crystal	case	functional	remark	shortest nonbonded distance from C of the adsorbed species to H of the substrate surface [angstrom]
NiCp2 adsorbed on TiN(111), with a full layer of NH in the places of the next N	molecular adsorption, coverage 1.08 nm⁻²	r2SCAN+rVV10	an idealized termination	2.52